The band of the O-H stretch of hydrogen-bonded OH bonded to two Hf (one mode per cell) at the reacting site before the step O-H* + O-HfCl3* → (O)2HfCl2* + HCl (earlier: HfCl4 binds at O-H and loses Cl as HCl) on hydroxylated m-HfO₂(1̄11) with 2.3 terminal and 2.3 bridging OH groups per nm² (1.3 nm² cell) was studied in r2SCAN+rVV10 (remark: such values missed their lab check in r2SCAN+rVV10; rough for a hydrogen-bonded group), where its anharmonicity-corrected wavenumber (Morse model) equals 2746 cm-1.
The band of the N-H stretch of hydrogen-bonded NH bonded to two Si (2 modes per cell) on amorphous Si₃N₄ at surface coverages of 4.3 nm⁻² for NH₂ and 4.3 nm⁻² for NH (1.2 nm² cell) was studied in r2SCAN+rVV10 (remark: such values missed their lab check in r2SCAN+rVV10; one small patch, and a learned potential made the glass; rough for a hydrogen-bonded group), where its anharmonicity-corrected wavenumber (Morse model) equals 3269 cm-1.
The band of the O-H stretch of weakly hydrogen-bonded OH bonded to Si (the lower in wavenumber of 2 such; one mode per cell) at the reacting site before the step O-HfCl3* + N2H4 → O-HfCl2(NHNH2)* + HCl (earlier: HfCl4 binds at O-H and loses Cl as HCl) on α-cristobalite SiO₂(101) slab bearing 4.9 single silanols (≡Si-OH) per square nanometer of surface (1.6 nm² cell) was studied in r2SCAN+rVV10 (remark: such values missed their lab check in r2SCAN+rVV10; rough for a hydrogen-bonded group), where its anharmonicity-corrected wavenumber (Morse model) equals 3417 cm-1.
The band of the symmetric N-H stretch of weakly hydrogen-bonded NH2 bonded to Al and Hf (one mode per cell) at the reacting site after the step N-H* + Hf(NMe2)4 → N-Hf(NMe2)3* + HNMe2 on AlN(101̄0) slab with a single H adsorbed on every top-layer N and a single NH₂ on every top-layer Al (0.9 nm² cell) was studied in r2SCAN+rVV10 (remark: noisy force constants; the product may have lower forms; rough for a hydrogen-bonded group), where its anharmonicity-corrected wavenumber (Morse model) equals 3205 cm-1.